{"formula": "PdPtCl4", "case": "freestanding sheet", "xc": "DFT (LDA)", "remark": "doubtful: it includes the strain energy of another functional's geometry", "enthalpy of formation [eV/atom]": -0.53}
{"formula": "monoclinic Li3PSeS3", "sg": "Cm", "xc": "PBE+D3(BJ)", "remark": "doubtful: it includes the strain energy of another functional's geometry", "enthalpy of formation [eV/atom]": -0.96}
{"formula": "monoclinic Hf2Ti3MoN6", "sg": "Cm", "xc": "DFT (PBE)", "remark": "doubtful: it includes the strain energy of another functional's geometry", "enthalpy of formation [eV/atom]": -1.66}
{"formula": "monoclinic SiGeAs2O", "sg": "P21", "xc": "MACE-MPA-0 (machine-learned potential)", "enthalpy of formation [eV/atom]": -0.58}
{"formula": "tetragonal TiCo7Al6", "sg": "P4/mmm", "xc": "DFT (PBE)", "enthalpy of formation [eV/atom]": -0.54}
{"formula": "tetragonal ZrWTe8", "sg": "P422", "xc": "DFT (PBE)", "remark": "doubtful: it includes the strain energy of another functional's geometry", "enthalpy of formation [eV/atom]": -0.21}
{"formula": "monoclinic Hg4Zn2SeS2Te3", "sg": "Pm", "xc": "PET-OMAD-S (machine-learned potential)", "enthalpy of formation [eV/atom]": -0.26}
{"formula": "monoclinic ZrMo2WTe8", "sg": "Pm", "xc": "DFT (PBEsol)", "remark": "doubtful: it includes the strain energy of another functional's geometry", "enthalpy of formation [eV/atom]": -0.29}